GeHf2N4 (P21/m, monoclinic) by PBEsol → mean interatomic distance between hafnium and its 4 nearest neighbouring atoms 2.052 Å
GeHf2N8Sn3 (Pm, monoclinic) by PBE → mean interatomic distance between hafnium and its 4 nearest neighbouring atoms 2.033 Å
HfN4Si2 (Cc, monoclinic) by PBEsol → mean interatomic distance between hafnium and its 4 nearest neighbouring atoms 2.082 Å
Hf5ZrNi3Pt3Ge6 (Pmm2) by PBEsol → mean interatomic distance between hafnium and its 4 nearest neighbouring atoms 2.591 Å
Hf3O16Si2Zr3 (F222, orthorhombic) by r2SCAN (remark: doubtful) → mean interatomic distance between hafnium and its 4 nearest neighbouring atoms 2.047 Å
SnGe3Hf2N8 (Pm) by PBE → mean interatomic distance between hafnium and its 4 nearest neighbouring atoms 2.029 Å